Computed values

Within transition-state theory with Eckart tunneling on PBE0-D3(BJ)//ωB97X-D3(BJ), the gas-phase formation of RuH2(CO)3 and SiH3Cl from RuHCl(CO)3 and SiH4 via ligand exchange (remark: not checked against measurements; overstated, as the saddle lies below the reactants) is found to have a decadic logarithm of the reaction rate constant in cm³ per molecule per second at 100 °C in the high-pressure limit of -14.4, a decadic logarithm of the reaction rate constant in cm³ per molecule per second at 200 °C in the high-pressure limit of -14.3, a decadic logarithm of the reaction rate constant in cm³ per molecule per second at 300 °C in the high-pressure limit of -14.2 and a decadic logarithm of the reaction rate constant in cm³ per molecule per second at 400 °C in the high-pressure limit of -14.1.

Within CCSD(T)//ωB97X-D3(BJ), the gas-phase dissociative electron attachment e⁻ + GaMePh → GaMe + Ph⁻ (remark: not checked against measurements) is found to have a thermochemical threshold Eth(0 K) of 0.77 eV.

Within r²SCAN+rVV10, the reaction Si-Si + HBr → Si-Br + H-Si of one molecule with one Si-Si bond in a-SiOₓ (x = 1.75, Si40O70 model) (reaction at one typical bond 2.32 Å long, with 3 O and 1 Si around the attacked silicon and 2 O and 2 Si around the outgoing one, whose remaining bonds lie 106°, 106° and 117° from the reacting bond) (remark: the glass is a bond-switching model) is found to have a ZPE correction to the energy of the unreacted molecule next to the bond (relative to the free gas and bare glass) of 0.07 eV.

Within DFT-r2SCAN, the Ga_As defect near the Al2O3/In0.5Ga0.5As(001) interface with cation termination (at 2.6 Å into In0.5Ga0.5As off interface 1, the cation-terminated In0.5Ga0.5As (001) upper face bordering Al2O3, with bonds to 2 Ga and 2 In) (remark: one site in one model; includes a wider rearrangement of the stack; not converged with the cell's size; the same calculation in HSE06 missed its lab check) is found to have a U_eff (q = -1) of -0.12 eV.

Within r²SCAN ΔSCF on r²SCAN+rVV10 geometries, a C atom (bonded to 3 H and N; one of 6 alike) of intact adsorbed HfCp(NMe2)3 on pristine aluminum (111) substrate (coverage 0.91 × 10¹⁴ cm⁻²) (remark: not checked against measurements; the hole is probably overscreened in this small cell; a charge-transfer final state, so the main line may lie higher) is found to have an EB(C 1s) + Φ(adsorbate-free surface) − EB(C 1s, C bonded to 3 H and N in gas-phase HfCp(NMe2)3) of 0.51 eV and a final-state (screening) part of the C 1s shift (relative to C bonded to 3 H and N in gaseous HfCp(NMe2)3, after adding the adsorbate-free surface's work function) of -1.04 eV.

Within r²SCAN with half a core hole, an O atom (neighbours Ga at 1.83 Å (which has 4 O), Ga at 1.89 Å (4 O), Ga at 2.14 Å (5 O); 1.45 Å from the defect) at an O vacancy (charge +2; the missing O was bonded to 1 In and 2 Ga; nearest metals Ga at 1.7 Å, Ga at 2.3 Å, In at 2.5 Å, Ga at 3.0 Å and Ga at 3.2 Å) in amorphous In-Ga-O with In:Ga = 1:5 (1 eV line broadening, absolute energy scale set by the measured peak of ZnO) (remark: not checked against measurements; a learned potential made the glass) is found to have a σ_peak (O K-edge absorption, 1st of 3 peaks) of 1.44 Mb, an O K-edge XANES peak height (absolute cross section, 2nd of 3 peaks) of 0.75 Mb and an O K-edge XANES intensity at the top of peak 3 of 3 (as a cross section) of 0.60 Mb.

A Ta_Bi center in rhombohedral dibismuth tritelluride (R-3m) was studied in r²SCAN+rVV10, where its net atomic charge of Ta from Bader analysis, defect charge state +2 equals 1.57 e, its net atomic charge of Ta from Bader analysis, defect charge state +1 equals 1.45 e and its net atomic charge of Ta from Bader analysis, defect charge state 0 equals 1.30 e.

Within DFT-r2SCAN, one added water molecule (whole or as two hydroxyls) in amorphous Ga-Zn oxide (Ga:Zn = 5:1) (Fermi level at the conduction band minimum, against water vapour) (remark: a learned potential made the glass; not checked against measurements, and a related check on crystals missed; without dispersion) is found to have a standard deviation over sites beside voids of the formation energy, charge 0, as two hydroxyls of 0.38 eV and a SD of ΔHf over void-adjacent sites, q = 0, molecule intact of 0.37 eV.

AlSb:S (F-43m, N_S = 5.4×10²⁰ cm⁻³, 3.12% of Sb sites) (neutral dopants in a periodic supercell, lattice constants fixed at the undoped r2SCAN+rVV10 values, without SOC) was studied in TASK on r²SCAN geometries (remark: not checked against measurements; its carriers are neither clearly free nor bound), where its ΔE_VBM (doped minus undoped, host cores aligned) equals -0.053 eV, its fraction of spectral weight preserved at the valence band edge equals 95 % and its S-projected weight of the valence-band edge equals 0.6 %.

the reaction NiCl2* → NiCl* + Cl* on Ni/Si-terminated NiSi(111) precovered with 6.9 Cl per nm² (1.16 nm² cell) was studied in r²SCAN+rVV10//rev-vdW-DF2 (remark: the same calculation in rev-vdW-DF2 missed its lab check on clean surfaces' barriers; the saddle has no imaginary mode on a rigid slab; the layer rearranges into a higher form than its reference, and a lower one may exist), where its apparent activation energy relative to the gas-phase reactant equals -1.73 eV and its TS energy shift, covered minus clean surface, gas-referenced equals 2.07 eV.

Within ωB97M-V/SMD//B3LYP-D4, the aqueous reaction in which the HO2⁻ anion oxidizes the germanium–silicon bond of the SiGe model cluster GeH2F-SiH3 (3 extra explicit H2O, [etchant] = 1 M, multistep oxidation pathway) (remark: this method missed its lab check; counts from a minimum that may not be reached; ωB97M-V's barriers for Ge and SiGe are far above those from measured etch rates) is found to have a gas-phase ΔEel part of the activation Gibbs energy at 25 °C of 31.9 kJ mol⁻¹, a ΔΔG‡_solv (continuum model, 25 °C) of 7.9 kJ mol⁻¹, a ZPE contribution to ΔG‡ at 25 °C of -3.1 kJ mol⁻¹, a thermal enthalpy contribution to ΔG‡ at 25 °C of -1.9 kJ mol⁻¹ and an entropy term (-TΔS) of the free energy barrier at 25 °C of 2.9 kJ mol⁻¹.

the second transition state in the aqueous cleavage of the Ga-O bond of Ga(OH)2(H2O)-OSn(OH)3 (a cluster model of an oxide of In, Ga, Zn or Sn, such as IGZO or ITO) by H2O2 (keeping its O-O bond) (3 further explicit waters, etchant at 1 mol/L, a path on which the metal first binds the new group; at this point: Ga-O breaks) was studied in B3LYP-D4/C-PCM, where its interatomic distance r(Ga-O) for the bond to the departing group equals 2.515 angstrom and its imaginary frequency magnitude equals 62 cm⁻¹.

The etch step (*C)2(*CH)CH + HF(g) → (*C)2(*CH)CF + H2(g) (HF replacing H) on diamond(100)-(2×1):H, one H per dimer carbon atom (lateral cell size: 1.01 nm²) was studied in RPBE//r²SCAN+rVV10 (remark: r2SCAN+rVV10 missed its lab check on barriers), where its energy barrier from the adsorbed reactants to the transition state equals 3.85 eV, its E(TS) − E(separated reactants) equals 3.88 eV, its reverse barrier from the adsorbed products equals 3.06 eV and its overall activation barrier including desorption (largest uphill energy difference from any state to a later one) equals 3.88 eV.

Within r²SCAN ΔSCF on r²SCAN+rVV10 geometries, a Cl atom (in Cl4Mo; bonded to Mo, and to Ir of the surface; one of 3 alike) of the adsorbed product of the step MoCl5 → MoCl4* + Cl* on bare Ir(111) (coverage 0.98 per nm²) (remark: not checked against measurements; the product may have lower forms) is found to have a BE(Cl 2p3/2) + Φ(adsorbate-free surface) − BE(Cl 2p3/2, Cl bonded to H in HCl gas) of -3.49 eV, a Cl 2p3/2 BE shift, initial-state part (adsorbate-free surface WF added, reference: Cl bonded to H in gas-phase HCl) of 0.84 eV and an electronic relaxation part of the work-function-corrected chlorine 2p3/2 XPS shift vs. Cl attached to H in HCl vapour (Φ of the adsorbate-free surface added) of -4.33 eV.

Within PBEsol on r²SCAN geometries, the recoil ejection of MoO from the surface of monolayer of MoS2, then modified (S replaced by 2 O: 2.9 per nm²) (kick away from the surface along its normal, on MoO as a whole, 1 Mo-S and 3 Mo-O anchoring bonds, Mo 1.53 Å below the topmost atom, 1.40 nm² cell, 0 K) (remark: not checked against measurements) is found to have a single-point removal energy of neutral MoO with no geometry optimization of 10.26 eV.

An Y_Ca center in cubic calcium difluoride (overall spin moment 0 μB when the defect charge is +1, 1 μB when it is 0) was studied in DFT-HSE06 (remark: one charge is never the lowest (negative U); from an extrapolated curve; such values missed their lab check), where its E_rel (q = 0, from the q = +1 geometry) equals 1.55 eV and its Huang–Rhys factor on the q = 0 potential energy surface, starting from the q = +1 structure equals 36.

an interstitial H defect in the near-interface region of an amorphous HfO2/monolayer WSe2 stack (site 0.3 Å deep in the WSe2 monolayer from interface 1, bound to 1 O (charge +1) or to 1 Hf (charge -1)) was studied in HSE06+D3(BJ) (remark: one site in one model), where its distance from the H atom to its nearest bonded neighbor, Hf, in the -1 charge state equals 1.875 angstrom and its q_IAO(H), charge state -1 equals -0.35 e.

Within RPBE on rescaled r²SCAN geometries, O trapped at a vacancy of Zr in ZrSi2 (Cmcm) (O next to 2 Si, including the vacancy's formation, O taken from H2O with release of H2, removed Zr referred to the pure element) (remark: not checked against measurements) is found to have an E_sol (no ZPE) of 4.14 eV and a solution energy including r2SCAN zero-point energy of 3.94 eV.

Within PBEsol on HSE06 geometries, a Ni_i center in alpha-aluminum(III) oxide (charge +2, spin 1, about S6 symmetry, nucleus: Al with 6 O at 1.83 to 2.03 Å, 3.69 Å from the atom with the most spin, mean of 6 alike) is found to have a ²⁷Al CQ of 2.63 MHz and an atomic spin population (Voronoi partitioning) of 0.003 electrons.

Dissolved Cd in tungsten hemicarbide (P-31m) (rich limits from the elemental reference phases or the onset of spontaneous vacancy formation, neglecting secondary compound phases) was studied in RPBE on r²SCAN geometries (remark: the same calculation in r2SCAN missed its lab check), where its equilibrium activation energy for diffusion by the W vacancy mechanism, relative to its most stable site (W-rich limit) equals 4.22 eV and its equilibrium activation energy Q for diffusion via W vacancies in the C-rich limit, measured from its lowest-energy site equals 4.17 eV.

Within RPBE, W diffusion along the coincident-site Mo(110)/TiN(111) heterointerface (Ti-terminated TiN) (lattices matched 14:13 by surface cells, in-plane rotation 0.8°, TiN lattice strained to fit by 0.2% and -2.7%) (remark: the same calculation in r2SCAN missed its lab check; an idealized interface) is found to have a diffusion activation energy along [-111], including any defect formation of 3.97 eV, a diffusion activation energy along [1-12], including any defect formation of 3.97 eV, an activation energy in the easiest direction minus the bulk value of -0.24 eV and an activation energy of the triple product sδD_gb minus that of bulk diffusion (easiest direction) of -0.23 eV.

The removal of one surface atom as CO2(g) on 3.7 O/nm² adsorbed on the initially bare 4H-SiC (11-20) surface (in-plane supercell area: 1.07 nm2) was studied in rev-vdW-DF2//r²SCAN+rVV10 (remark: not checked against measurements; a lower structure may exist; a rebuilt layer, which a real surface needn't reach; an upper bound), where its removal energy at the easiest site found, with any ligands taken from the surface equals 7.69 eV.

Within DFT-HSE06, interstitial-type H defect near the boundary of non-crystalline La2O3 on non-crystalline SiO2 (4.2 Å from interface 1 in a-SiO2, bonded to 1 O for q = +1 and to 1 Si for q = -1) (remark: one site in one model; a metastable level; its depth differs with its charge; this method missed its lab check; includes rebonding) is found to have a ΔQ = (Σ mi ΔR_i²)^½ between charge states 0 and -1 of 10.9 amu^½ Å.

W on Hf's site next to Zr on Hf's site in monoclinic HfO2 (P21/c) (charge 0, spin 1, about C1 symmetry, nucleus: Zr with 7 O at 2.04 to 2.27 Å, part of the defect, 3.91 Å from the atom with the most spin) was studied in DD-PBE0 on HSE06 geometries (remark: hardly checked against measurements for such a metal; the isotropic part lacks core polarization), where its anisotropic component (A∥ − A_iso)/2 of the ⁹¹Zr hyperfine tensor equals 0.31 MHz.

Within DFT-r2SCAN, the CsCl-type RuAl Σ3 (111)[1-10] symmetric tilt boundary with Ag replacing Ru (solute coverage 1.62 atoms/nm²) (remark: not checked against measurements; the solute's site lies off the boundary plane) is found to have a most-stable-site segregation energy, bulk RuAl same-site reference, negative when bound of 0.30 eV.

a shorted capacitor of polar (Pca21) Hf0.5Zr0.5O2 (111) between Rh(111) electrodes (6 cation planes thick, ordered alloy, fcc Rh strained to fit the film, abrupt single-domain model, polarization counted from cubic fluorite, with 1/2 N added for each outermost cation at its top interface) was studied in r²SCAN+rVV10 (remark: not checked against measurements; such voltages were far off in lab checks, mostly with the wrong sign), where its built-in voltage (ΦBn,top − ΦBn,bottom)/q at D = 0 equals 0.38 V.

the Si3H8* → SiH3SiHSiH3* + H* step on PtSi(011) with Si termination, axes b < a < c, and 5.1 F per nm² preadsorbed (periodic surface cell of 1.58 square nanometres) was studied in harmonic transition-state theory on RPBE//rev-vdW-DF2 (remark: it may split as it lands; the reactant is unbound in this method, so this means little), where its log10(k1/s⁻¹), forward step, T = 200 °C equals 5.7, its log10(k1/s⁻¹), forward step, T = 300 °C equals 6.9 and its log10(k1/s⁻¹), forward step, T = 400 °C equals 7.7.

Within PBEsol with a finer k-mesh on r²SCAN+rVV10 geometries, a shorted capacitor of wurtzite Al0.67Sc0.33N (0001) between Pt(111) electrodes (8 cation planes thick, ordered alloy with zigzag chains of the rarer cation, fcc Pt strained to fit the film, abrupt single-domain model, with Mo in place of the metal of the electrode's first plane at its top interface, at the top electrode) (remark: the same calculation in r2SCAN+rVV10 missed its lab check; an electrode reconstructed; includes any change in the interface's bonding) is found to have a ΔφBn on switching P from pointing toward the electrode to pointing away from it of -0.62 eV.

A Ga atom (with a share of the trapped electrons; neighbours O at 1.88, 1.93 and 1.98 Å; H at 2.05 Å; nearest metal Ga at 2.42 Å; 1.47 Å from the defect) at an O vacancy holding one H (charge -1; as H on metal; the missing O was bonded to 3 Ga; nearest metals Ga at 1.5 Å, Ga at 1.7 Å, Ga at 2.1 Å, Zn at 3.6 Å and Ga at 3.6 Å) in amorphous Ga-Zn-O with Ga:Zn = 2:1 was studied in r²SCAN ΔSCF (remark: not checked against measurements; a learned potential made the glass; metals trap two of the electrons; without the cell's charged background, about 0.2 eV higher per unit of positive charge), where its Ga 2p chemical shift in binding energy, referenced to the average of all Ga sites in the defect-free film equals -0.40 eV.

Within DFT-r2SCAN, an H atom (neighbours Ga at 1.63 Å (which has 5 O), Ga at 1.65 Å (4 O); nearest O at 2.40 and 2.43 Å) at an O vacancy holding one H (charge 0; as H on metal; the missing O was bonded to 3 Ga; nearest metals Ga at 1.5 Å, Ga at 2.0 Å, Ga at 3.0 Å, Ga at 3.2 Å and Ga at 3.3 Å) in amorphous Ga2O3 (remark: a learned potential made the glass; this form is never the stable one in HSE06) is found to have a s-projected atomic spin population (PAW sphere) of 0.001 electrons.

An In atom (neighbours O at 2.07, 2.14, 2.19 and 2.24 Å; H at 1.89 Å; nearest metal Zn at 2.99 Å; 1.89 Å from the defect) at an O vacancy holding two H (charge +2; as one H on metal and a hydroxyl; the missing O was bonded to 4 In; nearest metals In at 2.2 Å, In at 2.2 Å, In at 2.5 Å, Zn at 3.0 Å and In at 3.1 Å) in amorphous In-Ga-Zn oxide (In:Ga:Zn = 2:1:3) was studied in LAK on r²SCAN geometries (remark: such values missed their lab check, which had only other elements; a learned potential made the glass; includes a lasting rearrangement of the glass), where its indium-115 quadrupolar coupling C_Q equals 269 MHz and its quadrupolar asymmetry parameter ηQ equals 0.57.

Within r²SCAN+rVV10, the reaction Ti-O + CH3OH → Ti-OCH3 + H-O of one molecule with one Ti-O bond in amorphous phase of TiO2 (at the saddle point, site: 1.93 Å Ti–O bond selected for low product energy, Ti coordinated by 5 O, leaving O by 2 Ti, angle to the bond 155°) (remark: a learned potential made the glass; other bonds change too; the attacked bond doesn't fully break) is found to have an atoms-in-molecules (AIM) charge on the Ti undergoing attack of 2.34 e, a partial charge (Bader) on the leaving O of -1.19 e, a net atomic charge of the molecule's O from Bader analysis of -1.23 e and a partial charge (Bader) on the transferred H of 0.63 e.